DFT results

Compound, Symmetry, Functional, Result
Rb3V2Cl9, "P63/mmc, hexagonal", r2SCAN+U+rVV10, "effective mass of holes in the a–b plane 4.3 m₀; c-axis hole mass m_h,c 3.7 m₀"
Li2Nb(PO4)2, "Pnnm, orthorhombic", DFT (r2SCAN), "c-axis hole mass m_h,c 5.8 m₀"
TiW(PO4)3, "R3c, rhombohedral", r2SCAN+U, "c-axis hole mass m_h,c 39 m₀"
Na2Ni(AsO4)(CO3), P21/m, r2SCAN+U, effective mass of holes in the b direction 0.87 m₀; hole effective mass along a 5.3 m₀
La(HCO2)3, "R3m, rhombohedral", DFT (r2SCAN), "c-axis hole mass m_h,c 0.90 m₀"
La3Ga3Al2SnO14, "P321, trigonal", DFT (r2SCAN), "effective mass of holes in the a–b plane 4.0 m₀; c-axis hole mass m_h,c 7.8 m₀"
crawfordite (Na3Sr(CO3)(PO4)), -, DFT (r2SCAN), hole effective mass at 20 degrees from the direction perpendicular to the bc plane 3.1 m₀; m_h* at 10° from [10−1] 5.2 m₀; effective mass of holes in the b direction 28 m₀
RuAsTe, "P21/c, monoclinic", DFT (r2SCAN), m_h* (6° from a) 0.68 m₀; effective mass of holes in the b direction 0.74 m₀; valence-band hole effective mass at an angle of 6° to the reciprocal axis c* 1.4 m₀
TlUBr4, "C2/c, monoclinic", r2SCAN+U, "c-axis hole mass m_h,c 0.10 m₀; effective mass of holes in the b direction 8.1 m₀; m_h* (⊥ bc plane) 16 m₀"
Sr2ThF8, I4/mmm, DFT (r2SCAN), "effective mass of holes in the a–b plane 7.9 m₀; c-axis hole mass m_h,c 4.6 m₀"
Cs2IrBr2F4, "I4/mmm, tetragonal", r2SCAN+rVV10, "effective mass of holes in the a–b plane 4.0 m₀; c-axis hole mass m_h,c 1.7 m₀"
Rb2AgZnF6, "I4/mmm, tetragonal", DFT (r2SCAN), "effective mass of holes in the a–b plane 2.9 m₀; c-axis hole mass m_h,c 0.88 m₀"
C14H8Cl4N2OS, P-1, r2SCAN+rVV10, hole effective mass at 21 degrees from the direction perpendicular to the bc plane 16 m₀
MgZn2MoN4, "I-42m, tetragonal", DFT (r2SCAN), "effective mass of holes in the a–b plane 1.1 m₀; c-axis hole mass m_h,c 1.2 m₀"
K2MnZr2Te6, "C2/m, monoclinic", r2SCAN+rVV10, effective mass of holes in the b direction 0.39 m₀; hole effective mass along a 0.62 m₀; out-of-plane hole effective mass (⊥ ab) 10 m₀
CeAgPa2O8, "F222, orthorhombic", DFT (r2SCAN), "hole effective mass along a 5.1 m₀; effective mass of holes in the b direction 6.4 m₀; c-axis hole mass m_h,c 13 m₀"
LaY3Cr4O12, Pm, r2SCAN+U, m_h* at 9° from [10−1] 3.3 m₀; effective mass of holes in the b direction 4.4 m₀; m_h* at 12° from [101] 5.2 m₀
CdO, "P3m1, trigonal", DFT (r2SCAN), "effective mass of holes in the a–b plane 1.6 m₀; c-axis hole mass m_h,c 4.6 m₀"
CuAsBrCl6, "P1, triclinic", r2SCAN+rVV10, m_h* at 19° from [101] 3.5 m₀; m_h* at 12° from [1−1−1] 7.8 m₀; hole effective mass m_h* at 12° from the b* axis 11 m₀
KLiTlBr3, "P21/m, monoclinic", r2SCAN+rVV10, effective mass of holes in the b direction 4.7 m₀; m_h* at 5° from [101] 9.4 m₀
CaZnF4, "I41/a, tetragonal", DFT (r2SCAN), "effective mass of holes in the a–b plane 10 m₀; c-axis hole mass m_h,c 16 m₀"
BaAuPuS3, Cmcm, DFT (r2SCAN), "c-axis hole mass m_h,c 0.63 m₀; hole effective mass along a 1.4 m₀; effective mass of holes in the b direction 5.9 m₀"
Na2Ag2CuCl6, "C2/m, monoclinic", DFT (r2SCAN), valence-band hole effective mass at an angle of 9° to the reciprocal axis c* 1.5 m₀; effective mass of holes in the b direction 1.7 m₀; m_h* (9° from a) 16 m₀
Pb2As2O7, C2/m, DFT (r2SCAN), effective mass of holes in the b direction 0.60 m₀; hole effective mass at 11 degrees from the direction perpendicular to the bc plane 1.0 m₀; m* of holes at 11° from the c-axis 2.5 m₀
C14H18Cl2N2Pd, "P-1, triclinic", r2SCAN+rVV10, hole mass m_h at 7° off the b-axis 21 m₀; m_h* at 14° from [101] 47 m₀
BaSr2Ti2O7, "I4/mmm, tetragonal", DFT (r2SCAN), "effective mass of holes in the a–b plane 2.3 m₀; c-axis hole mass m_h,c 2.0 m₀"
Na2(OH)F, "P21/m, monoclinic", r2SCAN+rVV10, effective mass of holes in the b direction 1.1 m₀; m_h* at 2° from [101] 18 m₀
ZnTeO4, "P2/c, monoclinic", DFT (r2SCAN), valence-band hole effective mass at an angle of 7° to the reciprocal axis c* 1.6 m₀; m_h* (7° from a) 2.7 m₀; effective mass of holes in the b direction 4.2 m₀
K3NaRu2O8, "C2/c, monoclinic", DFT (r2SCAN), effective mass of holes in the b direction 5.3 m₀
CsCaYF6, "Imma, orthorhombic", DFT (r2SCAN), "hole effective mass along a 6.3 m₀; c-axis hole mass m_h,c 41 m₀"
Rb3TcN3, "P21/c, monoclinic", DFT (r2SCAN), m_h* (13° from a) 3.5 m₀; valence-band hole effective mass at an angle of 13° to the reciprocal axis c* 7.7 m₀; effective mass of holes in the b direction 14 m₀
Mg2Nb2O7, "P-1, triclinic", DFT (r2SCAN), hole effective mass at 36 degrees from the direction perpendicular to the bc plane 2.3 m₀; hole mass m_h at 42° off the b-axis 5.7 m₀; valence-band hole effective mass at an angle of 26° to the reciprocal axis c* 9.9 m₀